At the transition-state theory on RPBE//r2SCAN+rVV10 level, the reaction O-TaCl4* + AlHMe2 → O-TaHCl3* + AlMe2Cl (ligand swap with a co-reactant; following O-H* + TaCl5 → O-TaCl4* + HCl; the grafted Ta is bonded to one O and one OH of the surface) on α-cristobalite SiO2(101) with 4.9 single silanols per nm² (1.63 nm² cell) (remark: not checked against measurements; the saddle may be that of another motion; this method's largest rise lies between other states) shows a log10 of the rate constant in s⁻¹ from the adsorbed state at 100 °C of 11.1, a log10 of the rate constant in s⁻¹ from the adsorbed state at 200 °C of 11.5, a log10 of the rate constant in s⁻¹ from the adsorbed state at 300 °C of 11.7 and a log10 of the rate constant in s⁻¹ from the adsorbed state at 400 °C of 11.9.